Formula & Case & Theory & Remark & Average In 3d binding energy shift for 67 sites occupied by In, with respect to the In average in the defect-free film [eV] & Minimum In 3d core-level shift (CLS) across 67 In sites, referenced to the mean In binding energy in the defect-free film [eV] & In 3d binding energy minus its mean over In atoms in the defect-free film, highest of 67 sites where the atom in question is In [eV] & In 3d core-level shift (CLS) averaged over the 3 sites with 2 O as bonded neighbours and referenced to the mean In binding energy in the defect-free film [eV] & In 3d core-level shift (CLS) averaged over the 18 sites with 3 O as bonded neighbours and referenced to the mean In binding energy in the defect-free film [eV] & In 3d core-level shift (CLS) averaged over the 32 sites with 4 O as bonded neighbours and referenced to the mean In binding energy in the defect-free film [eV] \\
\hline
amorphous InGaZnO$_4$ (a-InGaZnO$_4$) & metal with a share of the trapped electrons at interstitial H (charge -1; with two electrons trapped on metals) & LAK ΔSCF on r²SCAN geometries & not checked against measurements; a learned potential made the glass; without the cell's charged background, about 0.2 eV higher per unit of positive charge; some sites may ionize in a larger cell; some sites aren't minima in HSE06; most sites include a lasting rearrangement of the glass; most sites are probably less stable than at charge +1 & -0.46 & -1.15 & 0.40 & -0.38 & -0.34 & -0.53 \\